formula & symmetry & theory & absorption cross section per particle volume (C$_{abs}$/V) for a small sphere immersed in water, 400 to 700 nm [μm²/μm³] & absorption cross section per particle volume (C$_{abs}$/V) for a small sphere immersed in water, 700 to 1350 nm [μm²/μm³] \\
\hline
Al$_3$IrCa$_3$Si$_2$ & P-62m, hexagonal & r2SCAN meta-GGA & 16 & 5.5 \\
Cu$_4$ZrSc$_3$ & P4/mmm, tetragonal & r2SCAN meta-GGA & 25 & 8.0 \\